Calculated properties

N12 gives a Na dopant on a Ca site in Ba1 Ca1 Ge1 (Pnma, no. 62) (substituted fraction x = 1/8) a calculated energy gap between occupied and unoccupied states of 0.000 eV.
SevenNet-l3i5 (machine-learned potential) predicts that the (100) surface of ZrNi2Si2 (I4/mmm) (9.3 Å film) has a γ_surf of 1.70 J/m^2.